DFT results

- OH-terminated α-cristobalite SiO2(101) with 4.9 single Si-OH groups per nm², loss peak (mostly the O-H stretch of OH bonded to Hf; the higher in wavenumber of 2 such) in the infrared difference spectrum (after less before, reacting groups only, field normal to the surface, 20 cm-1 line width) of the step Hf-O-H* + GaMe3 → Hf-O-GaMe2* + CH4 (earlier: HfCl4 binds at O-H and loses Cl as HCl, then H2O replaces the grafted group's Cl with OH, releasing HCl (three times)), in-plane cell area of 1.6 nm²: r2SCAN+rVV10 (remark: not checked against measurements; the product may have lower forms) infrared (IR) absorption intensity lost per simulation cell, as for one line of the same height 100 km/mol
- bare Ir(111) surface, loss peak (mostly the umbrella of CH3 bonded to N) in the infrared difference spectrum (after less before, reacting groups only, field normal to the surface, 20 cm-1 line width) of the step SiMe3* → SiMe2* + Me* (earlier: SiMe3(NMe2) dissociates at its bond to NMe2), in-plane cell area of 1.0 nm²: r2SCAN+rVV10 (remark: not checked against measurements; the product may have lower forms) infrared (IR) absorption intensity lost per simulation cell, as for one line of the same height 2.2 km/mol
- amorphous InGaZnO4 surface with 6.9 OH groups per nm², loss peak (mostly the O-H stretch of hydrogen-bonded OH bonded to Hf and In) in the infrared difference spectrum (after less before, reacting groups only, field normal to the surface, 20 cm-1 line width) of the step O-H* + O-HfCl3* → (O)2HfCl2* + HCl (earlier: HfCl4 binds at O-H and loses Cl as HCl), in-plane cell area of 1.2 nm²: r2SCAN+rVV10 (remark: not checked against measurements; one small patch, and a learned potential made the glass; the product may have lower forms) infrared (IR) absorption intensity lost per simulation cell, as for one line of the same height 260 km/mol